NCCN(ads) → 2 CN(ads) on Rh(211) | rev-vdW-DF2 (remark: not checked against measurements) | reaction energy for separately adsorbed reactants and products: -1.85 eV
the reaction OOH* → O2* + H* on Cu(111) | r2SCAN+rVV10//rev-vdW-DF2 (remark: not checked against measurements) | reaction energy for separately adsorbed reactants and products: 0.37 eV
C2H5(ads) → CH3CH(ads) + H(ads) on Si-terminated RhSi(011) (MnP type, axes b < a < c) | optB88-vdW//rev-vdW-DF2 (remark: not checked against measurements) | reaction energy for separately adsorbed reactants and products: 0.73 eV
NH2/NH-terminated amorphous Si3N4 (4.3 NH2/nm², 4.3 NH/nm²), reaction N-H* + AlCl3 → N-AlCl2* + HCl, 1.16 nm² surface unit cell | ωB97M-V//r2SCAN+rVV10 (remark: not checked against measurements; its edge-sharing tetrahedra may be unusually reactive; one patch of a glass that a learned potential made; the adsorbed by-product has given its proton to another atom; the slab has a lower form) | reaction energy with the products still adsorbed, referenced to the separated reactants: -1.85 eV | energy of desorption of the volatile product: 0.81 eV
the reaction NH3* + F* → NH2* + HF* on Mo(111) | optB88-vdW//rev-vdW-DF2 (remark: not checked against measurements) | reaction energy for separately adsorbed reactants and products: 0.90 eV
Si(100)-(2×1), with one Cl on each dimer atom, etch step (*Ge)2(*SiCl)SiCl → the surface without it + SiCl2(g) (SiCl2 leaving, with its neighbour's Cl; Ge in place of two of the site's Si neighbours), 1.18 nm² cell | rev-vdW-DF2//r2SCAN+rVV10 (remark: r2SCAN+rVV10 missed its lab check on desorption; for the first to leave a perfect terrace) | reaction energy to the separated products: 4.40 eV | E_des(product): 0.53 eV
the reaction Co(CO)2(NO)* → Co(CO)(NO)* + CO* on Co(0001) | rev-vdW-DF2 (remark: this method puts whole depositions too far uphill; a ligand is bound by another atom than usual) | reaction energy for separately adsorbed reactants and products: -0.32 eV
bare (0001) face of ruthenium, reaction SiMe3(NHSiMe3) → hmds* + H* (by N-H scission; SiMe3(NHSiMe3) = hexamethyldisilazane), 1.01 nm² surface unit cell | rev-vdW-DF2//r2SCAN+rVV10 (remark: not checked against measurements) | E(adsorbed products) − E(separated reactants), with the surface annealed: -0.65 eV
the reaction C2H5* → CH3CH* + H* on Al/Rh-terminated RhAl(110) | rev-vdW-DF2 (remark: not checked against measurements) | reaction energy for separately adsorbed reactants and products: 0.09 eV
the reaction SiHCl2* → SiHCl* + Cl* on W(110) | rev-vdW-DF2 (remark: not checked against measurements) | reaction energy for separately adsorbed reactants and products: -0.98 eV
a-SiO2 with an OH site density of 4.1 sites/nm², reaction [C7H17NO2Si]H* + Hf(NMe2)4 → [C7H17NO2Si]Hf(NMe2)3* + HNMe2 (Hf(NMe2)4 = tetrakis(dimethylamido)hafnium) at a full inhibitor layer of (3-aminopropyl)triethoxysilane (bound by APTES + H* → SiC7H18NO2* + C2H6O; 1.4 per nm²), less one molecule per cell,, 1.45 nm² surface unit cell | ωB97M-V//r2SCAN+rVV10 (remark: not checked against measurements; one patch of a glass that a learned potential made; other bonds change too; the slab has a lower form) | reaction energy with the products still adsorbed, referenced to the separated reactants: -1.11 eV | overall reaction energy, separated reactants to separated products: -0.30 eV
reaction Al(N(CH3)2)2* → Al(N(CH3)2)* + N(CH3)2* on Al-terminated Al3Ta(110) | rev-vdW-DF2 (remark: this method puts whole depositions too far uphill) | reaction energy for separately adsorbed reactants and products: 0.50 eV